gas-phase reaction HfCl3Br → HfCl2Br + Cl
functional: PBE0-D3(BJ)
length of the Hf-Cl bond to the dissociating ligand before dissociation: 2.301 Å
sum of Wiberg-Mayer bond orders to the leaving ligand: 1.08
compliance-based force constant of the bond that breaks: 263 N/m
QTAIM charge of the leaving ligand in the reactant: -0.60 e
electronic dissociation energy to unrelaxed fragments: 531 kJ mol⁻¹

gaseous Mo(tBu)Cl5, name: (tert-butyl)pentachloromolybdenum
functional: ωB97X-D3(BJ)
remark: the neutral has a lower form
Hirshfeld partial charge on molybdenum: 0.67 e
total Hirshfeld charge of the C(CH₃)₃ moiety: 0.08 e
least positive Hirshfeld partial charge among the chlorine atoms: -0.22 e
maximum Hirshfeld partial charge among the Cl atoms: -0.12 e

c-indium(III) oxide, Se_O defect, ground-state configuration in each charge state
functional: HSE06
remark: not checked against measurements
P_min (q = +2, E_F at VBM), lowest principal value of the elastic dipole tensor P_ij (P > 0 for expansion): 13.4 eV
intermediate principal value of the force dipole tensor (elastic dipole, positive for dilation of the crystal) in the +2 charge state, E_F at the valence band top: 18.1 eV
P_max(q = +2, E_F = E_VBM), largest eigenvalue of the elastic dipole tensor (positive = expansion): 27.6 eV

gas-phase dissociative ionization e⁻ + Hnacnac → CH3NC(CH3)CHCCH3 + NHMe⁺ (rearranged) + 2 e⁻, parent molecule: N,N'-dimethyl-2,4-pentanediimine (enamine)
functional: ωB97M-V//ωB97X-D3(BJ)
thermochemical threshold at 0 K: 10.38 eV

gaseous Ge(hmds)2, hmds: bis(trimethylsilyl)amido
functional: PBE0-D3(BJ)
d(Ge-N), centre to ligand: 1.878 Å
intrinsic atomic orbital (IAO) charge of the central Ge atom: 0.65 e
QTAIM atomic charge q(Ge) at the central atom: 1.13 e

non-crystalline In-Zn oxide of metal composition In:Zn = 5:1, O atom (neighbours Zn at 1.88 Å (which has 4 O), Zn at 1.97 Å (4 O), In at 2.06 Å (4 O); H at 2.29 Å; 2.29 Å from the defect) with the most spin in its sphere at interstitial H (charge 0; as H on metal; nearest metals Zn at 1.7 Å, In at 2.1 Å, In at 3.0 Å, In at 3.1 Å and In at 3.2 Å)
functional: HSE06 on r2SCAN geometries
remark: a learned potential made the glass; the structure isn't a minimum in HSE06; this form is never the stable one in HSE06
isotropic ¹⁷O hyperfine constant a_iso: -31.0 MHz
smallest-magnitude principal value of the ¹⁷O hyperfine tensor: 27.0 MHz
¹⁷O hyperfine principal value (intermediate in magnitude): 28.0 MHz
¹⁷O hyperfine tensor eigenvalue of greatest magnitude: -147 MHz

wz-GaN:Mg,Ge with 12.5% Mg and 12.5% Ge as percentages of all cation sites, single-domain, fully relaxed Ga36Mg6Ge6N48 supercell, one special quasi-random structure
functional: r2SCAN+rVV10
remark: not checked against measurements
elastic constant C11: 337 GPa
elastic constant C12: 128 GPa
elastic constant C13: 95 GPa
elastic constant C33: 360 GPa
elastic constant C44: 91 GPa

SiCl2(CH3)2* dissociation to SiCl(CH3)2* + Cl* at the (0001) surface of ruthenium
functional: rev-vdW-DF2
remark: this method missed its lab check
E_a from the adsorbed reactant: 0.60 eV
transition-state energy referenced to the vapor-phase reactant: -0.10 eV

adsorbate layer of NO on Mo5Si3(110) with Si termination, surface cell area 1.01 nm²
functional: rev-vdW-DF2
remark: the surface itself rearranges; at best metastable in rev-vdW-DF2
Φ(θ = 11.9 nm⁻²): 6.23 eV
mean Bader partial charge summed over each adsorbate, at 11.9 adsorbates per square nanometer: -1.48 e
Φ(θ = 14.9 nm⁻²): 6.61 eV
mean Bader partial charge summed over each adsorbate, at 14.9 adsorbates per square nanometer: -1.34 e

otherwise H-covered Si(001)-2×1 at ε∥ = +1.5%, reaction Cl* + H* → HCl(g) (recombinative desorption; both atoms leave one Si atom) with both atoms from the first of two neighbouring top atoms that aren't dimerised (SiH-Cl and SiH-H), 2.44 nm² surface cell
functional: ωB97M-V//r2SCAN+rVV10
remark: r2SCAN+rVV10 missed its lab check on barriers
barrier height: 2.98 eV
ΔE‡_rev (adsorbed products): 0.57 eV

(111) face of bare copper, ordered monolayer of the phosphonic acid C12H27O3P (R-PO(OH)2 → RPO3H* + ½ H2, R = dodecyl), 1-molecule cell, 4.55 molecules/nm²
functional: r2SCAN+rVV10 on rev-vdW-DF2 geometries
remark: not checked against measurements
average reaction energy per adsorbate (uncoated surface and gas as reference, negative = favourable): -2.55 eV
work function Φ of the uncoated substrate: 4.94 eV

ZrCp(NMe2)3 adsorbed on fluorinated monoclinic HfO2(001), with 7.6 bridging F per nm², intact molecule, surface coverage 0.95 nm^-2
functional: HSE06-D3//r2SCAN+rVV10
remark: not checked against measurements; one of several forms of this termination; the surface is metastable, as it has a lower form
adsorption energy, defined as E(adsorbate/surface) − E(surface) − E(free adsorbate): -2.54 eV